Within harmonic transition-state theory on rev-vdW-DF2, the reaction CH3CH(CH3)OH* → CH3CH(CH2)OH* + H* on Ru(0001) precovered with 1.3 dmpd per nm² (1.59 nm² cell, dmpd: 2,4-dimethylpentadienyl) (remark: this method missed its lab check on clean surfaces' barriers; may be too fast, as any rise to the separated fragments isn't counted) is found to have a 200 °C forward rate constant, log10(k/s⁻¹) of 6.3, a 300 °C forward rate constant, log10(k/s⁻¹) of 7.3 and a 400 °C forward rate constant, log10(k/s⁻¹) of 8.0.

Within harmonic transition-state theory on optB88-vdW//rev-vdW-DF2, the reaction Al(N(CH3)2)2Cl* → Al(N(CH3)2)Cl* + N(CH3)2* on Al-terminated D023-ZrAl3(110) (remark: the same calculation in rev-vdW-DF2 missed its lab check on barriers) is found to have a 200 °C forward rate constant, log10(k/s⁻¹) of 6.1, a 300 °C forward rate constant, log10(k/s⁻¹) of 7.4, a 400 °C forward rate constant, log10(k/s⁻¹) of 8.3, a log10 of the reverse rate coefficient in s⁻¹ per surface site at 300 °C, for unit coverages of the reacting species of 4.2 and a reactive sticking coefficient at 300 °C (log10) of 0.0.

La in place of Al at the 180° domain wall on (10-10) in wurtzite AlN (the zigzag inversion boundary IDB*, charge 0, one defect per 185 Å² of wall) was studied in r²SCAN+rVV10, where its shortest La bond length at the most stable site at the domain wall equals 2.27 Å, its net Bader charge of La at its preferred position at the wall equals 1.80 e, its minimum La bond length in the lower-energy domain equals 2.27 Å and its AIM charge of La (Bader partitioning) in the domain of lowest energy equals 1.80 e.

Within r²SCAN ΔSCF, a defect pair of a Mg-for-Ga substitution and a Ga antisite on the As site in gallium(III) arsenide (charge +3, atom: Ga with 3 As at 2.40 to 2.49 Å and 1 Mg at 2.77 Å, 2.7 Å from the defect) (remark: such values missed their lab check, which had only other elements; one k-point can split like atoms by about 0.3 eV; less sure, as charge may have moved towards the hole) is found to have a ΔBE(Ga 2p) vs. defect-free bulk of 0.58 eV and a core-hole screening component of the gallium 2p XPS chemical shift vs. the defect-free crystal of -0.32 eV.